According to r²SCAN with spin–orbit coupling, p-type conduction in BaPt(PO₄)₂ (C2/m) has a S (600 K, doping 1e+18 cm⁻³) of 745 μV/K, a S (600 K, doping 1e+19 cm⁻³) of 546 μV/K, a S (600 K, doping 1e+20 cm⁻³) of 348 μV/K and a S (600 K, doping 1e+21 cm⁻³) of 154 μV/K. At the HSE06 with spin–orbit coupling level, p-type conduction in InGaS₃ (Cmc2₁) shows a S (900 K, doping 1e+18 cm⁻³) of 792 μV/K, a S (900 K, doping 1e+19 cm⁻³) of 594 μV/K, a S (900 K, doping 1e+20 cm⁻³) of 396 μV/K and a S (900 K, doping 1e+21 cm⁻³) of 207 μV/K.